DFT results

1. Si₃N₄/Al₀.₂₅Ga₀.₇₅N stack with interfaces on the polar Al₀.₂₅Ga₀.₇₅N faces, N atom (bonded to 3 Si at 1.71 to 1.80 Å; 0.0 Å from the defect's centre; 3.2 Å into the amorphous Si3N4 from the interface at the metal face (0001) of Al0.25Ga0.75N) at an N dangling bond (backed by two Si) (charge -1; 3.2 Å into the amorphous Si3N4 from the interface at the metal face (0001) of Al0.25Ga0.75N) in a stack: HSE06 ΔSCF (remark: atoms' shifts narrowly missed their lab check; one small model of the interface; the defect has rebonded away from its first site) change in the same atom's N 1s binding energy on introducing the defect -1.00 eV
2. OH-terminated amorphous SiO₂ (4.1 OH nm⁻²), reaction [CHO2]* + MoCl5 → Cl* + [CHO2]MoCl4 at a full inhibitor layer of HCOOH (bound by HCOOH + OH* → CHO2* + H2O; 4.1 per nm²), 1.45 nm² slab cell, gas phase at 10 Pa: transition-state theory on optB88-vdW//r2SCAN+rVV10 (remark: not checked against measurements; an unconfirmed saddle; one patch of a glass that a learned potential made; the slab has a lower form; with estimated vibrations) log10 of the site-normalised net rate (s⁻¹) at 250 °C, parallel reactions not considered -2.0, log10 of the site-normalised net rate (s⁻¹) at 400 °C, parallel reactions not considered -1.7, log10 of the site-normalised net rate (s⁻¹) at 550 °C, parallel reactions not considered -1.5
3. beta-yttrium trialuminide, r2SCAN-relaxed structure: HSE06 + Boltzmann transport with a constant mean free path (remark: not checked against measurements) orbital magnetoresistance with the field perpendicular to the current (three-axis average, field × mean free path = 100 T nm) 2.7 %, orbital magnetoresistance with the field perpendicular to the current (three-axis average, field × mean free path = 1000 T nm) 66 %, longitudinal Lorentz-force magnetoresistance Δρ/ρ0 (three-axis mean, B × mean free path = 100 T nm) 1.5 %, longitudinal Lorentz-force magnetoresistance Δρ/ρ0 (three-axis mean, B × mean free path = 1000 T nm) 36 %
4. zinc-blende GeSi (F-43m), interstitial Ni, ordered model, neutral: DFT-PBEsol (remark: rough, as an atom is too loosely held to be harmonic) minimum principal value of the onsite force-constant tensor Φii of the nickel atom 1.2 eV/Å², on-site force constant of Ni along the intermediate principal axis 6.8 eV/Å², on-site force constant of Ni along the stiffest direction 6.8 eV/Å²
5. Ca single atom on freestanding graphene with a V6 hole (one C6 ring removed) edged by 6 substitutional O atoms: RPBE on r2SCAN+rVV10 geometries (remark: the same calculation in r2SCAN+rVV10 missed its lab check) maximum binding energy over all sites, relative to the free atom (positive = bound) 1.27 eV, energy of the most strongly bound site measured from the adatom state on the pristine sheet -0.91 eV
6. Ge–Ge bond oxidation in GeF₃-GeH₃ (a germanium cluster model) by H₂O₂ in aqueous solution, with 3 extra water molecules treated explicitly, 1 mol L⁻¹ etchant, oxidation via a multistep mechanism: PBE0-D3(BJ)/SMD//B3LYP-D4 (remark: this method missed its lab check) reactant-complex free energy at 25 °C, referenced to the free reactants 26.9 kJ mol⁻¹, Gibbs free energy of TS1 (Ge–O formation, Ge–Ge cleavage and H transfer) relative to the separated reactants at 25 °C 41.0 kJ mol⁻¹, Gibbs energy of the first intermediate relative to the separated reactants (with the bond broken and nothing in its place, 25 °C) 24.1 kJ/mol, ΔG(INT2) vs. separated reactants (bond broken, site left vacant, 25 °C) 34.1 kJ mol⁻¹, Gibbs energy of the third intermediate relative to the separated reactants (with the bond broken and nothing in its place, 25 °C) 25.5 kJ/mol, Gibbs energy of the fourth transition state relative to the separated reactants (Ge-O forms, O-O breaks and H transfer, 25 °C) 82.8 kJ/mol
7. 4H-SiC(0001) with bilayer-height steps and H termination away from the reaction site, reaction NH3(g) → NH2* + H* (dissociative adsorption; NH2 goes to the Si atom and H to the C atom) at an atom of a step's edge and the lower terrace's nearest (bare C and bare Si), A = 2.62 nm² per surface cell: r2SCAN+rVV10 (remark: this method missed its lab check on barriers; no saddle was found) energy barrier measured from the start of the path 0.00 eV
8. the reaction CH3N(CH2)CH2CH(CH3)O* → CH3N(CH)CH2CH(CH3)O* + H* on Ni(111): rev-vdW-DF2 (remark: not checked against measurements) energy change of the surface reaction, each species adsorbed on its own -0.10 eV
9. Ge dangling-bond centre with two Ge and one Si neighbours near the interface of SiO₂ and relaxed Si₀.₂₅Ge₀.₇₅(001), at a depth of 0.5 Å in the Si₀.₂₅Ge₀.₇₅ from interface 2: DFT (r2SCAN) (remark: one site in one model; the same calculation in HSE06 failed its lab check on Si and SiC) thermodynamic charge transition level ε(0/-1) referenced to the Si₀.₂₅Ge₀.₇₅ valence band maximum 0.14 eV
10. ZrO₂ (Pca2₁) doped with Ge at 6.25% of the cation sublattice, (001) film, -1% biaxial strain, Zr₃₀Ge₂O₆₄ SQS cell, homogeneous polarization switching via Pbcm with O crossing the cation planes: HSE06 on r2SCAN+rVV10 geometries calculated VBM–CBM gap (at the transition state) 5.20 eV
11. dissociation of InOF⁻ into InF and O⁻ in the gas phase: ωB97M-V//ωB97X-D3(BJ) (remark: not checked against measurements) 0 K dissociation energy 2.47 eV
12. Mo (110), bare, reaction MoCl5 → MoCl4* + Cl* at a full inhibitor layer of bis(dimethylamino)dimethylsilane (bound by SiMe2(NMe2)2 → SiC6H17N2* + ½ H2; 2.0 per nm²), less one molecule per cell,, A = 1.54 nm² per cell: optB88-vdW//r2SCAN+rVV10 (remark: not checked against measurements; other bonds change too) adsorbed-product state energy with respect to the isolated reactants -6.66 eV